{"compound": "CsHgBiF6", "space_group": "No. 143", "method": "PBEsol", "hole effective mass (harmonic mean over directions) [mₑ]": 2.323, "polycrystalline shear modulus in the Voigt-Reuss-Hill approximation [GPa]": 8.16, "isotropic Young's modulus in the Voigt–Reuss–Hill (VRH) scheme [GPa]": 23.39, "single-crystal elastic constant C11 [GPa]": 74.12, "single-crystal elastic constant C12 [GPa]": 41.97}